DFT results

## α-cristobalite SiO2(101) with 4.9 Q³ silanols per nm², ordered monolayer of the aminosilane C10H17NSi (O-H* + R-SiMe2(NMe2) → O-SiMe2R* + HNMe2, R = phenyl), packing density 2.45 molecules/nm², 2 per supercell
rev-vdW-DF2 results
mean number of bonds to the surface: 1 per molecule
mean bond length from the molecule's Si to the surface's O: 1.69 Å

## bare Cu(111), ordered monolayer of the phosphonic acid C6H2F5O3P (R-PO(OH)2 → RPO3H* + ½ H2, R = pentafluorophenyl), 3.04 molecules per nm², 1 per cell
rev-vdW-DF2 results
mean number of bonds to the surface: 3 per molecule
mean bond length from the molecule's O to the surface's Cu: 2.18 Å

## bare (001) surface of the monoclinic polymorph of HfO2, ordered monolayer of the carboxylic acid C3H6O2 (R-COOH → RCOO* + H*, R = ethyl, H* on a surface anion), packing density 3.79 molecules/nm², 1 per supercell
rev-vdW-DF2 results
remark: includes a rearrangement of the surface
mean number of bonds to the surface: 3 per molecule
mean bond length from the molecule's O to the surface's Hf: 2.34 Å

## bare α-Al2O3(0001) slab, ordered monolayer of the carboxylic acid C7H6O2 (R-COOH → RCOO* + H*, R = phenyl, H* on a surface anion), packing density 5.11 molecules/nm², 2 per supercell
rev-vdW-DF2 results
mean number of bonds to the surface: 1.5 per molecule
mean bond length from the molecule's O to the surface's Al: 1.93 Å

## bare (0001)-oriented ruthenium surface, ordered monolayer of the carboxylic acid C3H6O2 (R-COOH → RCOO* + ½ H2, R = ethyl), packing density 4.54 molecules/nm², 2 per supercell
rev-vdW-DF2 results
mean number of bonds to the surface: 2 per molecule
mean bond length from the molecule's O to the surface's Ru: 2.09 Å

## bare wurtzite ZnO(10-10), ordered monolayer of the phosphonic acid C7H9O3P (R-PO(OH)2 → RPO3H* + H*, R = benzyl, H* on a surface anion), packing density 2.98 molecules/nm², 1 per supercell
rev-vdW-DF2 results
mean number of bonds to the surface: 2 per molecule
mean bond length from the molecule's O to the surface's Zn: 1.96 Å

## bare (-111) surface of the monoclinic polymorph of ZrO2, ordered monolayer of the carboxylic acid C3H6O2 (R-COOH → RCOO* + H*, R = ethyl, H* on a surface anion), packing density 2.25 molecules/nm², 1 per supercell
rev-vdW-DF2 results
mean number of bonds to the surface: 2 per molecule
mean bond length from the molecule's O to the surface's Zr: 2.23 Å

## bare (110)-oriented tungsten surface, ordered monolayer of the carboxylic acid C13H10O2 (R-COOH → RCOO* + ½ H2, R = biphenyl-4-yl), packing density 3.54 molecules/nm², 1 per supercell
rev-vdW-DF2 results
remark: a carboxylate has bent over, and binds through its carbon too
mean number of bonds to the surface: 6 per molecule
mean bond length from the molecule's O to the surface's W: 2.19 Å
mean bond length from the molecule's C to the surface's W: 2.46 Å